Within DFT-PBEsol, elpasolite-type Cs2AgInF6 is found to have a wavenumber of the lowest-lying optical phonon at the Brillouin zone centre (negative if imaginary) of 56.61 cm^-1, a one-third of the trace of the high-frequency dielectric tensor of 2.741, a directionally averaged long-wavelength refractive index of 1.656 and a birefringence (ne − no) of 0.000. Within MACE-MPA-0 (machine-learned potential), SnPbO3 (Amm2) (on the lattice of SnGeO3) is found to have a wavenumber of the lowest-lying optical phonon at the Brillouin zone centre (negative if imaginary) of 22.96 cm^-1. heazlewoodite-type nickel subselenide was studied in DFT (LDA), where its wavenumber of the lowest-lying optical phonon at the Brillouin zone centre (negative if imaginary) equals 160.5 cm^-1. zirconium(IV) sulfide (Fm-3m, no. 225) was studied in DFT-PBE, where its wavenumber of the lowest-lying optical phonon at the Brillouin zone centre (negative if imaginary) equals 138.4 cm^-1. indium(II) telluride (Fm-3m, no. 225) ((001) biaxial strain, ε = -3.6%) was studied in PET-OMat-S (machine-learned potential), where its wavenumber of the lowest-lying optical phonon at the Brillouin zone centre (negative if imaginary) equals -29.70 cm^-1. Within DFT-PBE, indium gallium aluminum oxide (InGaAl2O6) (R3, no. 146) is found to have a wavenumber of the lowest-lying optical phonon at the Brillouin zone centre (negative if imaginary) of 158.9 cm^-1. ZrSiO4 (F-43m) (-1.5% biaxial strain in the (110) plane) was studied in SevenNet-0 (machine-learned potential), where its wavenumber of the lowest-lying optical phonon at the Brillouin zone centre (negative if imaginary) equals -46.75 cm^-1. Li8PbO6 (R-3) was studied in DFT-PBEsol, where its wavenumber of the lowest-lying optical phonon at the Brillouin zone centre (negative if imaginary) equals 173.2 cm^-1. In2PSb (P3m1) (+1.5% uniaxial strain along [0001], other dimensions held) was studied in DFT-PBE, where its wavenumber of the lowest-lying optical phonon at the Brillouin zone centre (negative if imaginary) equals 39.97 cm^-1. Ga4Se3S (Pm, no. 6) was studied in PBE+D3(BJ), where its wavenumber of the lowest-lying optical phonon at the Brillouin zone centre (negative if imaginary) equals 58.28 cm^-1. aluminum gallium phosphide (AlGaP2) (P-4m2, no. 115) (under uniaxial strain of -2.25% in the [110] direction, other dimensions fixed) was studied in DFT-PBEsol, where its wavenumber of the lowest-lying optical phonon at the Brillouin zone centre (negative if imaginary) equals 111.5 cm^-1. Within DFT (r2SCAN), NbN (I41md) (-0.75% biaxial strain in the (001) plane) is found to have a wavenumber of the lowest-lying optical phonon at the Brillouin zone centre (negative if imaginary) of 222.6 cm^-1. Within DFT-PBEsol, B4N3P (Cm, no. 8) is found to have a wavenumber of the lowest-lying optical phonon at the Brillouin zone centre (negative if imaginary) of 289.5 cm^-1, a one-third of the trace of the high-frequency dielectric tensor of 6.787 and a directionally averaged long-wavelength refractive index of 2.605. Within DFT (LDA), SnGe3Se2Te2 (Pm, no. 6) is found to have a wavenumber of the lowest-lying optical phonon at the Brillouin zone centre (negative if imaginary) of 23.24 cm^-1. Within DFT-PBEsol, rhombohedral silver bismuth diselenide is found to have a wavenumber of the lowest-lying optical phonon at the Brillouin zone centre (negative if imaginary) of 69.54 cm^-1. titanium chromium carbide (TiCrC2) (R-3m, no. 166) (under uniaxial strain of -3.6% in the [0001] direction) was studied in DFT (r2SCAN), where its wavenumber of the lowest-lying optical phonon at the Brillouin zone centre (negative if imaginary) equals 178.6 cm^-1.